orthorhombic Sc2W4Si5 [No. 72] by r2SCAN meta-GGA → calculated band gap in the presence of spin-orbit coupling 0.00 eV
monoclinic Cu4Au3Ga2 [No. 12] by r2SCAN meta-GGA → calculated band gap in the presence of spin-orbit coupling 0.00 eV
tetragonal ScTiAu4Ga2 [No. 123] by r2SCAN meta-GGA → calculated band gap in the presence of spin-orbit coupling 0.00 eV
orthorhombic La5Sb2As2 [No. 64] by r2SCAN+rVV10 → calculated band gap in the presence of spin-orbit coupling 0.00 eV
orthorhombic Ag2Te3 [No. 71] by HSE06 hybrid DFT → calculated band gap in the presence of spin-orbit coupling 0.00 eV
orthorhombic Y5ZnBi2 [No. 62] by r2SCAN+rVV10 → calculated band gap in the presence of spin-orbit coupling 0.00 eV
La6Ir3Ga [P21/m] by r2SCAN meta-GGA → calculated band gap in the presence of spin-orbit coupling 0.00 eV
Ta2Ni9Ag [P4/mmm] by r2SCAN meta-GGA → calculated band gap in the presence of spin-orbit coupling 0.00 eV